Computed values

When orthorhombic Sc2Rh3Pd3 (Pmmm, no. 47) is calculated with r²SCAN, the DOS at the Fermi level is 0.90 per eV per atom.

When trigonal BaSrCd2O2S2 (P3m1, no. 156) is calculated with r²SCAN, the mean atomic volume is 22.8 Å^3/atom.

When triclinic C5H12CuIN2S (P-1, no. 2) is calculated with r2SCAN+rVV10, the d_NN(H–C) is 1.09 Å, the d_NN(N–C) is 1.17 Å, the d_NN(C–S) is 1.65 Å, the d_NN(N–Cu) is 1.92 Å and the d_NN(Cu–I) is 2.62 Å.

When Rb4ScU3S8 (R-3m) is calculated with r2SCAN+rVV10, the U-projected spin moment magnitude from a calculation with spin-orbit coupling is 2.31 μ_B.

When monoclinic Fe2Pt8Cu (C2/m, no. 12) is calculated with r²SCAN, the magnetization M is 0.83 μB/atom.

We ran r2SCAN+rVV10 on monoclinic La4SbAsSe2 (P2/m, no. 10) and found that its (ρλ)_max (worst transport axis) is 26.6 ×10⁻¹⁶ Ω m².

We ran r²SCAN on tetragonal K2AgMgF6 (P4/mmm, no. 123) and found that its ab-plane effective electron mass is 0.35 m₀.

We ran r2SCAN+U on monoclinic MnV2(PO4)3 (C2/c, no. 15) and found that its unsigned quadrupole coupling constant (QCC) of V is 9.85 MHz and its maximum vanadium nuclear quadrupole resonance (NQR) frequency is 2.10 MHz.

When tetragonal Tl2MnCl2F2 (I4/mmm, no. 139) is calculated with r2SCAN+U+rVV10, the magnetization M is 0.00 μB/atom.

We ran r²SCAN on orthorhombic LaCuGa (Pnma, no. 62) and found that its (ρλ)_max (worst transport axis) is 26.8 ×10⁻¹⁶ Ω m².

We ran r²SCAN on Pd20Sb7 (R-3) and found that its electronic density of states N(E_F) with SO coupling is 0.35 per eV per atom.

When monoclinic ZrI4 (C2/c, no. 15) is calculated with r2SCAN shifted to the HSE06 gap with spin–orbit coupling, the RI (long-wavelength limit) is 2.37, the electronic contribution to the dielectric constant is 5.60, the refractive index n (λ = 589 nm) is 2.67, the optical birefringence (λ → ∞) is 0.071, the birefringence (λ = 589 nm) is 0.101 and the optical absorption edge at 1 μm⁻¹ (direct transitions only) is 2.47 eV.

When tetragonal AgAuBi (P4/nmm, no. 129) is calculated with r²SCAN, the mean atoms-in-molecules (AIM) basin volume for Ag is 17.6 Å^3, the mean atoms-in-molecules (AIM) basin volume for Au is 23.3 Å^3 and the mean atoms-in-molecules (AIM) basin volume for Bi is 25.5 Å^3.

When LaRu2GeAs (I4mm) is calculated with r²SCAN, the CIELAB lightness L* is 73, the CIELAB a* is 0.00, the colour coordinate b* is 3 and the chroma in the CIE L*a*b* colour space is 3.

When orthorhombic BaSrY4O8 (Pmc2_1, no. 26) is calculated with r2SCAN with spin–orbit coupling, the SOC-induced valence-band spin splitting is 0.00 meV and the conduction-electron spin splitting is 0.00 meV.

We ran r²SCAN on tetragonal Ca2Pt3Al4Si (P-4m2, no. 115) and found that its R(450 nm) is 59 %, its R(550 nm) is 70 %, its R(633 nm) is 61 % and its R(650 nm) is 59 %.

When cubic MnFeRuAs (F-43m, no. 216) is calculated with r²SCAN, the ΔH_f is -0.06 eV per atom.

When monoclinic Y4Pt2O (P2_1/m, no. 11) is calculated with r²SCAN, the mean atoms-in-molecules (AIM) basin volume for Y is 17.8 Å^3, the mean atoms-in-molecules (AIM) basin volume for Pt is 39.5 Å^3 and the mean atoms-in-molecules (AIM) basin volume for O is 13.5 Å^3.

We ran r²SCAN on trigonal CsNaSeF6 (P312, no. 149) and found that its ΔE(VB1–VB2) is 2.21 eV.

We ran r2SCAN+rVV10 on monoclinic Ce2PuI6 (C2/m, no. 12) and found that its Ce local moment is 1.49 μ_B and its Pu local moment is 5.46 μ_B.

We ran r²SCAN on orthorhombic Sc14HfNb (Amm2, no. 38) and found that its Sc 3d contribution to N(E_F) in states per eV per Sc atom is 0.90, its Hf 5d contribution to N(E_F) in states per eV per Hf atom is 0.70 and its Nb 4d contribution to N(E_F) in states per eV per Nb atom is 0.80.

When orthorhombic K3TbGe3O8(OH)2 (Pnma, no. 62) is calculated with r²SCAN, the mean atomic volume is 14.8 Å^3/atom.

We ran HSE on CrMoO4 (Cmmm) and found that its magnitude of the largest Cr magnetic moment within atomic spheres is 2.46 μ_B and its magnitude of the largest Mo magnetic moment within atomic spheres is 0.59 μ_B.

We ran r2SCAN+U on rhombohedral Cs2LiFe3F12 (R-3m, no. 166) and found that its density-of-states mass of conduction electrons is 9.0 m₀, its effective conduction band density of states (300 K) is 6.8e+20 cm^-3, its CB1–CB2 separation within the CBM spin channel is 0.10 eV, its exchange splitting between the conduction band minima of the two spin channels is 0.18 eV, its hole effective mass m_h* is 2.5 m₀ and its valence-band density-of-states effective mass is 2.4 m₀.

We ran r²SCAN on orthorhombic Ni2Ir (Immm, no. 71) and found that its Ni-projected spin moment magnitude from a calculation with spin-orbit coupling is 0.81 μ_B, its Ir-projected spin moment magnitude from a calculation with spin-orbit coupling is 0.73 μ_B and its total m_s (with SOC) is 2.26 μB per formula unit.

When orthorhombic Fe8Sn2B3 (Pmmn, no. 59) is calculated with r²SCAN, the spontaneous magnetization is 1.42 T and the spin polarization at the Fermi level is -47 %.

When LaNi3Cu9 (C2/m) is calculated with r²SCAN, the ΔH_f is -0.07 eV per atom.

We ran r²SCAN on tetragonal Pd5InSe (P4/mmm, no. 123) and found that its rigidity modulus is 40.9 GPa, its E-modulus is 112 GPa, its Poisson's ratio (μ) is 0.37, its mass per unit volume is 10.4 g/cm^3, its bulk modulus B is 145 GPa and its universal anisotropic index is 0.54.

We ran r²SCAN on tetragonal Sr2Pt3CuSb4 (P-4m2, no. 115) and found that its mean atoms-in-molecules (AIM) basin volume for Sr is 19.3 Å^3, its mean atoms-in-molecules (AIM) basin volume for Pt is 26.3 Å^3, its mean atoms-in-molecules (AIM) basin volume for Cu is 16.6 Å^3 and its mean atoms-in-molecules (AIM) basin volume for Sb is 24.5 Å^3.

We ran HSE on orthorhombic SrMnO(BO3) (Pnma, no. 62) and found that its magnitude of the largest Mn magnetic moment within atomic spheres is 3.28 μ_B.

When tetragonal Mg8Rh (I4/mmm, no. 139) is calculated with r²SCAN, the ΔH_f is -0.12 eV per atom.

We ran r2SCAN+rVV10 on monoclinic InSb3Se6 (P2_1/m, no. 11) and found that its number of 4p electrons per selenium atom in filled states is 4.5 and its centre of gravity of the occupied Se 4p states with respect to the top of the valence band is -3.10 eV.